DFT results

[r²SCAN] ScFe4B in P6/mmm: volume = 12.3 Å³ per atom
[r²SCAN] Ru3OsP4 in Pm: density = 9.45 g/cm³, energy above competing phases = 48 meV/atom, cohesive energy = 5.61 eV/atom, states at Fermi level = 0.16 per eV per atom
[r²SCAN] trigonal KZr₂AsN₂ in P-3m1: bulk modulus = 105 GPa
[r²SCAN] monoclinic Na₂Li₂Sr₂CaSi₂N₆ in Cm: shear modulus = 42 GPa, Young's modulus = 104 GPa
[r2SCAN+rVV10] CsLa8Au2Sn2As5Te2 in R-3m: density = 6.66 g/cm³, energy above competing phases = 40 meV/atom, cohesive energy = 4.99 eV/atom, states at Fermi level = 0.24 per eV per atom
[r²SCAN] (310) tetragonal Fe₄Co₅ surface in I4/mmm: surface energy = 2.88 J/m²
[r²SCAN] cubic Zr₃Ni₆Al₂ in Im-3m: net moment = 0.00 μB per atom
[r²SCAN] tetragonal Fe₉Te₈ in P4mm: density = 6.18 g/cm³, energy above competing phases = 14 meV/atom, cohesive energy = 3.65 eV/atom, states at Fermi level = 0.37 per eV per atom
[r²SCAN] LuCuHfS4 in P4122: bulk modulus = 81 GPa
[HSE] orthorhombic Ca₇Cu₈NiO₁₆ in Fmm2: energy of formation = -1.70 eV per atom
[r2SCAN+rVV10] (11-21) hexagonal Li₂Ca₆NiCu₃As₆ surface in P-62m, ISPIN = 1: surface energy = 1.01 J/m²
[r²SCAN] trigonal CoNiGaSnGe in P3m1: energy of formation = -0.07 eV per atom